Computed values

crystal & space group & system & theory & result & experiment \\
\hline
MoS2 (moly disulfide) & R-3m, no. 166 & - & LDA & density of states within about 0.2 eV of the Fermi level 0.282 states/eV per atom; energy relative to the R3m structure 262.8 meV/atom & - \\
CoAl7 & P2/m & - & r2SCAN & density of states within about 0.2 eV of the Fermi level 0.434 states/eV per atom & - \\
bcc vanadium metal & - & at 3 GPa & PBEsol & density of states within about 0.2 eV of the Fermi level 1.681 states/eV per atom; mean Fermi velocity 4.158 10⁵ m/s; melting point 2252 K & V (bcc, Im-3m) at ambient pressure: melting point 1900 °C (approximate) \\
HfSTe & - & 2D form, -1% biaxial strain in its plane & PBE & density of states within about 0.2 eV of the Fermi level 0.226 states/eV per atom; energy relative to the unstrained cell 2.241 meV/atom; mean in-plane stress, positive in tension -0.778 N/m & - \\